Computed values

- AlInO6W (P-31c, #163), (11-20) plane strained biaxially by +2.4%, remaining dimensions unchanged: DFT (PBEsol) E(ε) − E(0) 13.66 meV/atom, half-trace of the in-plane stress tensor (compression negative) 8.299 GPa
- CdPb3SSe3 (P4mm, #99), (001) biaxial strain, ε = +1%: WC E(ε) − E(0) 2.448 meV/atom, half-trace of the in-plane stress tensor (compression negative) 1.411 GPa
- 1T-tin(IV) selenide (P-3m1, #164), (10-10) biaxial strain, ε = +0.75%: CHGNet 0.3.0+D3(BJ) (machine-learned potential) E(ε) − E(0) 0.081 meV/atom, half-trace of the in-plane stress tensor (compression negative) 0.092 GPa
- Pb3Se4Sn3Te2 (C2/m, #12), sheared by +2.25% between the [010] and [001] axes: DFT (PBEsol) E(ε) − E(0) 0.761 meV/atom, shearing stress (τ) 0.371 GPa
- Ti2Cr (I4/mmm), +3% biaxial strain in the (001) plane, other dimensions held: MACE-MPA-0 (machine-learned potential) E(ε) − E(0) 17.42 meV/atom, half-trace of the in-plane stress tensor (compression negative) 5.732 GPa
- CoP2U (P4/nmm, #129), +3% [001] uniaxial strain, lateral dimensions fixed: hybrid DFT (HSE06) (remark: doubtful) E(ε) − E(0) 10.36 meV/atom, uniaxial stress (+ tensile, − compressive) 6.730 GPa
- Zn2HgTe3 (P1), +2.4% uniaxial strain along [001], other dimensions held: SevenNet-l3i5+D3(BJ) (machine-learned potential) E(ε) − E(0) 3.521 meV/atom, uniaxial stress (+ tensile, − compressive) 1.696 GPa
- PbSe5Sn4 (I4/m, #87), +2.4% uniaxial deformation along [100]: DFT (r2SCAN) E(ε) − E(0) 4.320 meV/atom, uniaxial stress (+ tensile, − compressive) 2.081 GPa
- Ta5V3 (P4/mmm, #123), (001) biaxial strain, ε = +2%: PET-OMat-S (machine-learned potential) E(ε) − E(0) 6.730 meV/atom, half-trace of the in-plane stress tensor (compression negative) 3.188 GPa
- tetragonal silicon disulfide, sheared by +2.4% between the [110] and [001] axes: DFT (r2SCAN) E(ε) − E(0) 1.459 meV/atom, shearing stress (τ) 0.872 GPa
- CoGe2Ni3 (P4mm, #99), (001) biaxial strain, ε = +1.6%: PET-OMat-S (machine-learned potential) E(ε) − E(0) 4.833 meV/atom, half-trace of the in-plane stress tensor (compression negative) 3.800 GPa
- Rb2MgCdF6 (Fm-3m), +2% biaxial strain in the (001) plane: DFT (r2SCAN) E(ε) − E(0) 4.549 meV/atom, half-trace of the in-plane stress tensor (compression negative) 2.683 GPa